{"compound": "Ag1 La1 Pd1 Sn2", "space_group": "I-4m2", "method": "DFT-r2SCAN", "density of states at the Fermi level with spin-orbit coupling [per eV per atom]": 0.38}
{"compound": "Al4 Ir4 Sr3", "space_group": "I-43m", "method": "DFT-r2SCAN", "density of states at the Fermi level with spin-orbit coupling [per eV per atom]": 0.54}